DFT results

orthorhombic TiNiSi
functional: DFT (r2SCAN)
interband imaginary permittivity ε″ at 3 eV: 13
interband imaginary permittivity ε″ at 5 eV: 11

K3LiSiO4 (P21/c)
functional: DFT (r2SCAN)
ΔE_f: -2.33 eV per atom

CaSbO(AsO4) (P212121)
functional: DFT (r2SCAN)
closest As–O contact distance: 1.67 angstrom
closest Sb–O contact distance: 1.91 angstrom
closest Ca–O contact distance: 2.37 angstrom

SrV2SiO8 (P-3)
functional: DFT (r2SCAN)
in-plane electron effective mass m*_ab: 7.2 m₀
conduction-band effective mass along c: 10 m₀

ZnNiTe (R3m)
functional: r2SCAN+rVV10
density of states at the Fermi level: 0.56 per eV per atom

RaCa2In6O12 (P-6)
functional: DFT (r2SCAN)
hull distance: 0.0 meV/atom
atomization energy per atom: 4.79 eV per atom
mass density: 7.06 g/cm³
heat of formation with spin-orbit effects included: -2.212 eV per atom

La4Pt2Ga5 (P2/m)
functional: DFT (r2SCAN)
hyperbolic bandwidth: 0.00 eV
mean ε2 over 800–2500 nm (interband only, no Drude term): 47

orthorhombic perovskite sodium magnesium hydride
functional: DFT (r2SCAN)
density of states effective mass for electrons: 0.52 m₀
N_C (300 K): 9.5e+18 per cm³
energy difference between the first and second conduction bands: 0.00 eV
hole mass: 1.3 m₀
hole density-of-states effective mass: 1.4 m₀
300 K effective density of valence-band states N_V: 4e+19 per cm³

ZrNiAl2 (Pnma)
functional: DFT (r2SCAN)
closest Ni–Al contact distance: 2.40 angstrom
closest Zr–Ni contact distance: 2.64 angstrom

Sc2Fe (I4/mmm)
functional: DFT (r2SCAN)
bulk modulus: 70 GPa

La6SiSe3S2 (C2/m)
functional: r2SCAN+rVV10
La 5d electron count per atom (filled states): 2.1
La 4f electron count per atom (filled states): 0.2
occupied La 4f band centre relative to E_F: -2.28 eV
Si 3p electron count per atom (filled states): 2.9
occupied Si 3p band centre relative to E_F: -1.49 eV
Se 4p electron count per atom (filled states): 4.5

Ca3Ag2Al9 (Immm)
functional: DFT (r2SCAN)
Ag 4d electron count per atom (filled states): 9.7
occupied Ag 4d band centre relative to E_F: -5.84 eV
Al 3p electron count per atom (filled states): 2.5
occupied Al 3p band centre relative to E_F: -3.01 eV

AuScS2 (R-3m)
functional: DFT (r2SCAN)
density of states effective mass for electrons: 2.5 m₀
N_C (300 K): 1e+20 per cm³
energy difference between the first and second conduction bands: 0.72 eV
hole mass: 0.50 m₀
hole density-of-states effective mass: 0.79 m₀
300 K effective density of valence-band states N_V: 1.8e+19 per cm³

Mg3AuGa3 (C2/m)
functional: DFT (r2SCAN)
interband imaginary permittivity ε″ at 3 eV: 17
interband imaginary permittivity ε″ at 5 eV: 3.4

NbRhP (P-62m)
functional: DFT (r2SCAN)
mean ε2 over 800–2500 nm (interband only, no Drude term): 41

La2CuPtO6 (C2/m)
functional: DFT (r2SCAN)
C46: -20.5 GPa

CoIr5Ga6 (Cmmm), Mössbauer signal from 193Ir nuclei
functional: DFT (r2SCAN)
site-averaged isomer shift δ_IS (rel. to Ir metal): -1.03 mm/s

TeSe2 (R-3m)
functional: r2SCAN+rVV10
∂E_g/∂p: -97.7 meV/GPa
computed band gap volume deformation potential: 2.56 eV
computed direct band gap deformation potential ∂E_g,dir/∂ln V: 3.89 eV
bulk modulus (K): 26.2 GPa

Ba2PtO4 (I41/acd)
functional: r2SCAN shifted to the HSE06 gap
n(0): 2.60
electronic part of the relative permittivity (ε_el): 6.77
589 nm refractive index: 3.59
birefringence in the long-wavelength limit: 0.382
birefringence at 589 nm: 1.552
photon energy hν at the 1 per micron onset of direct absorption: 2.16 eV

RuAsTe (P21/c)
functional: DFT (r2SCAN)
Ru 4d electron count per atom (filled states): 7.4
centre of gravity of the occupied Ru 4d states with respect to the top of the valence band: -2.16 eV
As 4s electron count per atom (filled states): 1.7
centre of gravity of the occupied As 4s states with respect to the top of the valence band: -10.90 eV
As 4p electron count per atom (filled states): 3.3
centre of gravity of the occupied As 4p states with respect to the top of the valence band: -3.29 eV

AuSc2NpO8 (C2/m)
functional: hybrid DFT (HSE06)
computed E_g^dir: 2.38 eV
computed electronic band gap E_g with SOC included: 2.19 eV
computed minimum direct band gap with spin-orbit coupling: 2.22 eV

BiUTiO6 (P-31c)
functional: hybrid DFT (HSE06)
computed E_g^dir: 3.16 eV

Sc6Zn2ON (Fm-3m)
functional: DFT (r2SCAN)
Sc 3d electron count per atom (filled states): 1.9
occupied Sc 3d band centre relative to E_F: -1.76 eV
Zn 3d electron count per atom (filled states): 9.9
occupied Zn 3d band centre relative to E_F: -6.70 eV
O 2p electron count per atom (filled states): 5.0
occupied O 2p band centre relative to E_F: -7.01 eV

BaLaAsO (Pmc21)
functional: r2SCAN+rVV10
unsigned quadrupole coupling constant (QCC) of La: 130 MHz
La NQR frequency ν_NQR (highest line): 27.7 MHz
electric field gradient V_zz at As: 3.49 ×10²¹ V/m²
asymmetry parameter of the electric field gradient at As: 0.04
unsigned quadrupole coupling constant (QCC) of As: 26.3 MHz
As NQR frequency ν_NQR (highest line): 13.1 MHz